Simulation summary

RPBE on rescaled PBEsol geometries gives the [1-11]-oriented step edge on the (110) face of RuAl in Pm-3m (unreconstructed, one layer high) (remark: the same calculation in r2SCAN+rVV10 missed its lab check) an isolated-step energy per unit length (extrapolated from terrace widths of 6.1 to 13.4 Å) of 139.0 meV/Å.
r2SCAN+rVV10 on rescaled PBEsol geometries gives the type-B ledge (close-packed, with a triangular microfacet as its riser) on the (111)-oriented surface of Cu in Fm-3m (unreconstructed, one layer high) (remark: this method missed its lab check) an isolated-step energy per unit length (extrapolated from terrace widths of 5.1 to 13.8 Å) of 121.8 meV/Å.
r2SCAN+rVV10 on rescaled PBEsol geometries gives the [001]-oriented step edge on the (110) face of NiAl in Pm-3m (unreconstructed, one layer high) (remark: this method missed its lab check) an isolated-step energy per unit length (extrapolated from terrace widths of 6.1 to 14.2 Å) of 100.2 meV/Å.